Calculated properties

At the PET-OMat-S (machine-learned potential) level, Mn<sub>2</sub>RuGa<sub>3</sub> (P4/mmm) (remark: doubtful: it relaxed to a cell whose proportions differ from the given one's by over 8%) shows a cell volume per atom of 13.8 Å3/atom.
According to PET-OMat-S (machine-learned potential), Ba2NiGe (R3m) has a heat of formation of -0.35 eV/atom.
According to GGA-PBEsol, GaAlAsSb (R3m) has a heat of formation of -0.21 eV/atom.
According to GGA-PBEsol, Mg<sub>5</sub>S<sub>2</sub>Se<sub>3</sub> (Imm2) has a hole effective mass m<sub>h</sub>* harmonically averaged over directions of 0.898 mₑ, a Hill-averaged shear modulus G<sub>H</sub> of 16.18 GPa, a Young's modulus (Voigt–Reuss–Hill average) of 43.94 GPa, a ν (Hill average) of 0.357 and an aggregate compressional wave velocity V<sub>P</sub> of 5.061 km s⁻¹.
At the r²SCAN level, Pt<sub>2</sub>CuLi (Pmmm) shows an electronic density of states near the Fermi level (within about 0.2 eV) of 0.646 states/eV per atom, an avg. Fermi velocity v<sub>F</sub> of 4.533 10⁵ m/s, a Drude ħω_p (rms average over x, y and z) of 6.529 eV and a directionally averaged resistivity–mean free path product of 8.229 10⁻¹⁶ Ω m².
According to rigid-ion Morse (force field), Gd2Si2O7 (C2/m) (at 20 GPa) (remark: doubtful: it relaxed to a cell whose proportions differ from the given one's by over 8%; without LO-TO splitting) has a highest optical phonon frequency at Γ of 1076 cm-1.
According to PET-OMAD-S (machine-learned potential), Ga2Al3Sb5 (C2) has a K<sub>0</sub> of 48 GPa.
At the r²SCAN level, CuAuIn<sub>4</sub> (P4/mmm) shows a cell volume per atom of 22.3 Å3/atom.
At the r²SCAN level, CdZn<sub>3</sub>O<sub>4</sub> (R3m) ((11-20) in-plane biaxial strain of -0.8%) (remark: without LO-TO splitting) shows a highest optical phonon frequency at Γ of 591 cm-1.
At the GGA-PBEsol level, CaLa<sub>2</sub>ZrO<sub>6</sub> (R3) (lattice parameters set to SrLa<sub>2</sub>ZrO<sub>6</sub> values) shows a lowest zone-centre optic mode frequency (negative when imaginary) of 109.1 cm-1, a direction-averaged optical dielectric constant of 4.463, an orientationally averaged refractive index in the long-wavelength limit of 2.113 and a Δn (n<sub>e</sub> − n<sub>o</sub>) of -0.052.
At the PET-OMat-S (machine-learned potential) level, Ga2AlSbAs2 (Cm) shows an elastic Debye temperature θ<sub>D</sub> of 305.2 K.
According to HSE, Rh<sub>2</sub>InSn (P4/mmm) has a lowest zone-centre optic mode frequency (negative when imaginary) of 105.7 cm-1.
According to r²SCAN, Sc4PtAg3 (P4/mmm) has a cell volume per atom of 19.3 Å3/atom.
At the MACE-MPA-0 (machine-learned potential) level, Sc<sub>6</sub>CoNi<sub>3</sub>Zn<sub>2</sub> (I4mm) ((001) in-plane biaxial strain of +1.6%) shows an E(ε) − E(0) of 4.146 meV atom⁻¹ and a mean biaxial stress (tension positive) of 2.459 GPa.
According to PET-OMAD-S (machine-learned potential), rock-salt lithium hydride has a Hill-averaged shear modulus G<sub>H</sub> of 37.60 GPa, a Young's modulus (Voigt–Reuss–Hill average) of 84.48 GPa, a c<sub>11</sub> of 87.06 GPa, a c<sub>12</sub> of 12.53 GPa, a c<sub>44</sub> of 37.84 GPa and a ν (Hill average) of 0.123. Experiment gives LiH (Fm-3m) a shear modulus of 36.5 GPa (polycrystal, 298 K, 7Li isotope, Voigt average of single-crystal constants, ultrasound), a Young's modulus of 77.6 GPa (polycrystal, 298 K, 7Li isotope, ultrasound), a C11 of 67.2 GPa (single crystal, 298 K, 7Li isotope, adiabatic), a C12 of 14.85 GPa (single crystal, 298 K, natural Li isotopes, adiabatic), a C44 of 46.2 GPa (NaCl type, single crystal, 298 K, 7Li isotope, ultrasonic) and a Poisson's ratio of 0.086 (polycrystal, 298 K, 6Li isotope, ultrasound).
At the PET-OMat-S+D3(BJ) (machine-learned potential) level, MgCdS<sub>2</sub> (R3m) (-0.5% uniaxial deformation along [0001]) shows an average lattice thermal conductivity at 300 K of 10.73 W/m·K, a basal-plane (⊥ c) lattice thermal conductivity at T = 300 K of 12.07 W/m·K, a lattice contribution to the c-axis thermal conductivity at 300 K of 8.052 W/m·K and an average lattice thermal conductivity of the isotopically pure crystal at 300 K of 11.09 W/m·K.